First-principles data

| Crystal | Space group | System | Method | Remark | Result |
|---|---|---|---|---|---|
| rhombohedral HfZrAsP | R3m | (11-20) facet, 3.7 Å film | DFT-r2SCAN | - | electron work function 4.5 eV |
| Au2CuSn3 | P6322 | - | DFT-r2SCAN | - | DOS near EF (about ±0.4 eV) 0.337 states/eV per atom |
| hexagonal Ta4InC2As | P-6m2 | neutral In_As center, 32-atom cell | r2SCAN-L | - | DOS near EF (about ±0.4 eV) 0.372 states/eV per atom |
| monoclinic lanthanum orthoantimonate | C2/c | (0 0 1) facet, 10.2 Å film | DFT-HSE06 | - | calculated Eg (direct) 3.786 eV |
| monoclinic Ti-Mo compound TiMo8 | C2/m | (0 1 0) facet, 8.8 Å film | DFT-HSE06 | - | electron work function 4.5 eV |
| cubic rubidium cobalt hydride (Rb3CoH6) | Fm-3m | (1 1 0) facet, 8.9 Å film | HISS+SOC | - | calculated bandgap energy 3.5 eV |
| trigonal Pt2SbSe3 | P-3 | In_Sb center, 1 in 6 | DFT-r2SCAN | - | DOS near EF (about ±0.4 eV) 0.357 states/eV per atom |
| Cu2HgI4 | P-42m | Ga substituting for Hg, 1 in 4 | DFT-PBEsol | - | substitutional energy 0.2 eV |
| tetragonal Ta-Nb-W compound Ta4NbW5 | P4/mmm | Sn_Nb center, 1 in 4 | DFT-r2SCAN | - | DOS near EF (about ±0.4 eV) 0.723 states/eV per atom |
| cubic sodium indium germanide (NaInGe) | F-43m | neutral V_In center, 24-atom cell, from the pure elements | DFT (LDA) | - | energy of formation 2.2 eV |
| hexagonal scandium nickel germanide (ScNi6Ge4) | P-6m2 | - | r2SCAN+SOC | - | DOS near EF (about ±0.4 eV) 0.489 states/eV per atom |
| tetragonal V-Cu-Al compound VCuAl | P4/nmm | - | DFT-PBEsol | - | wavenumber of the lowest-lying optical phonon at the Brillouin zone centre (negative if imaginary) 139.4 cm⁻¹ |
| orthorhombic copper bismuth selenide (CuBiSe2) | Pnma | Mg_Cu center, 12.5% Mg | DFT-HSE06 | - | calculated largest spacing between adjacent energy levels near the Fermi level 0.896 eV; calculated ε(lowest unoccupied) − ε(highest occupied) 0.000 eV |
| monoclinic CsSnCl3 | P21/c | (001) surface, 7.7 Å film | DFT-PBEsol | - | mean nearest-neighbour distance 2.734 angstrom; z_max − z_min of the slab's atomic positions 6.536 angstrom; minimum atomic pair distance r_min 2.508 angstrom |
| Ba3Ti2MnO9 | P-3m1 | neutral O interstitial, 45-atom cell | DFT-PBEsol | - | total magnetization of the cell 9 Bohr magnetons; highest spin magnetic moment among all atomic sites 2.426 Bohr magnetons |
| tetragonal Ru-Rh compound Ru4Rh5 | I4/mmm | (1 0 0) facet, 8.0 Å film | vdW-DF3-opt1 | - | electron work function 4.7 eV |
| tetragonal SrBa2NSb | P4/mmm | - | DFT-r2SCAN | - | mean atomic volume 32 Å3/atom |
| La3CoAl3Si2 | P-62m | (10-10) surface, 12.2 Å film | DFT-PBEsol | - | electron work function 2.8 eV |
| monoclinic MgGe2O5 | C2/c | Sb_Ge center (4-fold site), 1 in 8 | DFT-PBEsol | - | total magnetization of the cell 0.926 Bohr magnetons; highest spin magnetic moment among all atomic sites 0.162 Bohr magnetons |
| orthorhombic vanadium tungsten silicide (V2WSi6) | C222 | neutral vanadium antisite on the Si site (10-fold site), 36-atom cell | DFT-r2SCAN | - | DOS near EF (about ±0.4 eV) 0.399 states/eV per atom |
| SrIn2O4 | Fd-3m | N substituting for O, 1 in 16 | SCAN+rVV10 | doubtful: it includes the strain energy of another functional's geometry | substitutional energy 5.0 eV |
| orthorhombic scandium cobalt sulfide (Sc7Co2S2) | Imm2 | - | DFT-r2SCAN | - | formation energy -0.9 eV atom⁻¹ |
| Ti4NbGa3 | I4/mcm | (100) surface, 10.1 Å film | DFT-r2SCAN | - | magnetic moment per atom 0.5 μ_B/atom |
| tetragonal Hf-Mn-Rh compound Hf2MnRh | P4/mmm | Fe_Mn center, 1 in 8 | r2SCAN+rVV10 | - | DOS near EF (about ±0.4 eV) 0.340 states/eV per atom |